{"compound": "Sr2Pd3CuGe4", "space_group": "P-4m2", "method": "DFT-r2SCAN", "average Sr Bader charge [e]": 1.41, "average Pd Bader charge [e]": -0.60, "average Cu Bader charge [e]": -0.10, "average Ge Bader charge [e]": -0.23}
{"compound": "Ca3Ga2Sn2", "space_group": "Immm", "method": "DFT-r2SCAN", "remark": "metallic, and in good metals electrons carry most of the heat", "bulk/shear modulus ratio": 1.50, "v_l [km s⁻¹]": 4.46, "speed of sound (transverse waves) [km s⁻¹]": 2.65, "mean acoustic wave velocity [km s⁻¹]": 2.93, "Debye temperature (Θ_D) [K]": 290, "κ_L,min [W m⁻¹ K⁻¹]": 0.60}
{"compound": "RbLiReBr6", "space_group": "P-31c", "method": "r2SCAN+rVV10", "energy above the convex hull [meV atom⁻¹]": 68, "cohesive energy [eV atom⁻¹]": 3.20, "volumetric mass density [g/cm³]": 4.24, "formation energy with SOC [eV atom⁻¹]": -1.045}
{"compound": "Pd(BF4)F", "space_group": "P4/n", "method": "DFT-r2SCAN", "V_zz at the B nucleus [×10²¹ V/m²]": 0.061, "asymmetry parameter of the electric field gradient at B": 0.01, "B quadrupolar coupling constant C_Q (absolute value) [MHz]": 0.060, "max. NQR freq. (B) [MHz]": 0.030}
{"compound": "Ca9Al4", "space_group": "I4/m", "method": "DFT-r2SCAN", "bulk modulus B [GPa]": 29}
{"compound": "CaVTeO6", "space_group": "P-31c", "method": "r2SCAN shifted to the HSE06 gap", "n(0)": 1.95, "high-frequency dielectric constant": 3.81, "index of refraction n for 589 nm light": 2.01, "long-wavelength Δn": 0.165, "Δn(589 nm)": 0.196, "Abbe number (ν_d)": 20}
{"compound": "Ba6RhN2Br3", "space_group": "C2/m", "method": "r2SCAN+rVV10", "Br 4p PDOS per atom integrated over occupied states": 5.7, "barycentre of the filled part of the Br 4p band referenced to the valence band edge E_v [eV]": -4.03}
{"compound": "C26H16F8P2", "space_group": "P-1", "method": "r2SCAN+rVV10 shifted to the HSE06 gap", "n(589 nm) at 40° from the a axis": 1.72, "refractive index at 43° from [001] at a wavelength of 589 nm": 1.81, "refractive index at 589 nm in a direction 48° from the b axis": 1.99}
{"compound": "La4NiAl3O12", "space_group": "I4/mmm", "method": "r2SCAN+U", "highest spin moment in any atom-centred sphere [Bohr magnetons]": 0.95}
{"compound": "RbAgTiF6", "space_group": "P312", "method": "DFT-r2SCAN", "V_zz at the Ti nucleus [×10²¹ V/m²]": 0.51, "asymmetry parameter of the electric field gradient at Ti": 0.00, "Ti quadrupolar coupling constant C_Q (absolute value) [MHz]": 3.04, "max. NQR freq. (Ti) [MHz]": 0.651, "V_zz at the F nucleus [×10²¹ V/m²]": 4.28, "asymmetry parameter of the electric field gradient at F": 0.51}
{"compound": "ZrNi3Zn9", "space_group": "C2/m", "method": "DFT-r2SCAN", "V_zz at the Zr nucleus [×10²¹ V/m²]": 4.78, "asymmetry parameter of the electric field gradient at Zr": 0.65, "Zr quadrupolar coupling constant C_Q (absolute value) [MHz]": 20.4, "max. NQR freq. (Zr) [MHz]": 5.71}
{"compound": "FeCoRuAl", "space_group": "F-43m", "method": "DFT-r2SCAN", "bulk modulus B [GPa]": 206}